DD-PBE0 on HSE06 geometries gives a Ga-for-In substitution paired with a C-for-O substitution in bixbyite indium oxide (charge +3, spin 1/2, on the In site with 6 O at a mean 2.19 Å, about C1 symmetry, nucleus: In with 5 O at 2.09 to 2.20 Å, with the most spin) (remark: probably depends on the cell's size) a quadrupole coupling eQVzz/h of ¹¹⁵In of 199 MHz and a net spin on the atom (in its Voronoi cell) of 0.087 electrons.